Simulation summary

* MoWS2Se2 (space group Pm): PET-MAD-S 1.6+D3(BJ) (machine-learned potential) bulk modulus 52 GPa
* ordered Sn0.4Si0.6C (space group P3m1): SevenNet-0 (machine-learned potential) bulk modulus 182 GPa
* bcc W: LAK bulk modulus 307 GPa [experiment: bulk modulus 307 GPa]
* AgInSn (space group Cm): PET-OMat-S (machine-learned potential) bulk modulus 47 GPa
* ordered Sn0.625Si0.375 (space group P-43m): DFT (PBE) bulk modulus 49 GPa
* ordered PtGe0.5Si0.5 (space group Pmn21): PET-OMAD-S (machine-learned potential) bulk modulus 175 GPa
* CaCO (space group I4mm): MACE-MPA-0 (machine-learned potential) bulk modulus 93 GPa
* MnFe3 (space group Pm-3m): PET-OMat-S (machine-learned potential) bulk modulus 51 GPa
* ordered Ga0.8Al0.2Sb (space group Imm2): DFT (PBE) bulk modulus 45 GPa
* NiPdGe2 (space group Pmn21): DFT (PBEsol) bulk modulus 144 GPa
* ordered InP0.75As0.25 (space group Cm): PET-MAD-S 1.6 (machine-learned potential) bulk modulus 63 GPa
* WVN2 (space group Pmm2): PET-MAD-S 1.6 (machine-learned potential) bulk modulus 317 GPa